First-principles data

Crystal & Symmetry & Case & Functional & Remark & Result \\
\hline
wurtzite-derived ZnSiN$_2$ & - & antimony substitutional on silicon (SbSi), 1 out of 8 & r²SCAN-L & - & total magnetization of the cell 1 μ_B; largest atomic spin magnetic moment 0.186 μ_B \\
YSc$_2$In$_3$N$_6$ & P4/mmm, no. 123 & neutral scandium vacancy (VSc), 48-atom supercell & GGA-PBEsol & doubtful: the moment doesn't fit the electron count, so bands are partly filled on this k-mesh & total magnetization of the cell 2.036 μ_B; largest atomic spin magnetic moment 0.187 μ_B \\
zinc-blende HgSe & - & cobalt substitutional on mercury (CoHg), 1 out of 27 & r²SCAN+rVV10 & doubtful: the moment doesn't fit the electron count, so bands are partly filled on this k-mesh & total magnetization of the cell 2.751 μ_B; largest atomic spin magnetic moment 2.386 μ_B \\
MgCrPd$_6$ & Pmmm, no. 47 & vanadium substitutional on chromium, 1 out of 4 & GGA-PBEsol & doubtful & total magnetization of the cell 1.988 μ_B \\
HgB4O7 & Pmn21 & neutral Hg vacancy, 48-atom cell & GGA-PBEsol & - & total magnetization of the cell 2 μ_B; largest atomic spin magnetic moment 0.266 μ_B \\
Ca$_2$NbN$_3$ & Cmc2$_1$, no. 36 & neutral calcium vacancy (VCa), 36-atom supercell & GGA-PBEsol & - & total magnetization of the cell 2 μ_B; largest atomic spin magnetic moment 0.248 μ_B \\
CsCl2 & I4/mmm & Ba substituting for Cs, 1 in 10 & GGA-PBEsol & - & total magnetization of the cell 1 μ_B; largest atomic spin magnetic moment 0.418 μ_B \\
monoclinic Gd2O3 & C2/m & H substituting for O (site 3 of 5), 1 in 18 & TASK & - & total magnetization of the cell 85 μ_B; largest atomic spin magnetic moment 6.815 μ_B \\
Hf$_4$ZrS$_4$Se$_6$ & - & antimony substitutional on selenium (SbSe) (site 4 of 6) in a sheet, 16.7% Sb doping & vdW-DF-cx & doubtful & total magnetization of the cell 0.236 μ_B; largest atomic spin magnetic moment 0.061 μ_B \\
FrRb$_2$Ag$_3$Sb$_2$ & R-3m, no. 166 & neutral francium vacancy (VFr), 32-atom supercell & r²SCAN+D4 & doubtful & total magnetization of the cell 0.002 μ_B; largest atomic spin magnetic moment 0.000 μ_B \\
Ga$_3$Al$_4$As$_7$ & Cm, no. 8 & neutral aluminum vacancy (VAl) (site 1 of 4), 28-atom supercell & SCAN+rVV10 & doubtful: the moment doesn't fit the electron count, so bands are partly filled on this k-mesh & total magnetization of the cell 1.148 μ_B; largest atomic spin magnetic moment 0.181 μ_B \\
In$_3$Ga$_5$Se$_4$S$_4$ & P3m1, no. 156 & bromine substitutional on selenium (BrSe) (site 2 of 4), 1 out of 12 & r²SCAN+D4 & - & total magnetization of the cell 1 μ_B; largest atomic spin magnetic moment 0.154 μ_B \\
Na$_2$H$_4$NiSe$_2$O$_{10}$ & P-1, no. 2 & niobium substitutional on selenium (NbSe), 1 out of 4 & LDA+U & - & total magnetization of the cell 3 μ_B; largest atomic spin magnetic moment 1.720 μ_B \\
t-HfO$_2$ & - & cobalt substitutional on hafnium (CoHf), 6.25% Co doping & MGGAC & doubtful: the run may have ended in a false, metastable or unconverged electronic or spin state & total magnetization of the cell 3.001 μ_B; largest atomic spin magnetic moment 2.565 μ_B \\
β-NiC$_2$O$_4$ & - & neutral nickel vacancy (VNi), 28-atom supercell & DFT-LDA & not the ground state & total magnetization of the cell 3.948 μ_B; largest atomic spin magnetic moment 1.143 μ_B \\
FeSO$_4$ & Pmn2$_1$, no. 31 & neutral oxygen vacancy (VO) (site 1 of 3), 24-atom supercell & GGA-PBEsol & not the ground state & total magnetization of the cell 16 μ_B; largest atomic spin magnetic moment 3.491 μ_B \\